Compound; Space group; Functional; Conduction-band effective mass [m₀]
Sc2YAl2N5; R3m; DFT (r2SCAN); 0.33